DFT results

UCoGe (2 1 1) (Pnma)
functional: r2SCAN meta-GGA
E_surf: 1.36 J/m^2

cubic Hf3N4 (3 2 1) (I-43d)
functional: r2SCAN meta-GGA
E_surf: 2.10 J/m^2

Mg15Al (20-21) (P-6m2)
functional: r2SCAN meta-GGA
E_surf: 0.72 J/m^2

Pd8CuAu2 (1 1 2) (C2/m)
functional: r2SCAN meta-GGA
E_surf: 1.41 J/m^2

CaPb2O3 (Pnma), (101) surface
functional: r2SCAN meta-GGA
E_surf: 0.36 J/m^2

Pt3Cd (Pm-3m), (110) surface
functional: r2SCAN meta-GGA
E_surf: 1.50 J/m^2

In4As3S (1 1 2) (I-42m)
functional: r2SCAN+rVV10
E_surf: 0.58 J/m^2

Cd3TeSe2 (2 2 -1) (Cc)
functional: r2SCAN+rVV10
E_surf: 0.53 J/m^2

FeGa7Al24N32 (1 0 0) (Cm)
functional: r2SCAN meta-GGA
E_surf: 2.16 J/m^2

ScHf6N (2 2 -1) (C2/c)
functional: r2SCAN meta-GGA
E_surf: 1.97 J/m^2

SrCuP (10-11) (P6_3/mmc)
functional: r2SCAN meta-GGA
E_surf: 0.91 J/m^2

Pr2O2Te (1 0 2) (I4/mmm)
functional: r2SCAN meta-GGA
E_surf: 0.83 J/m^2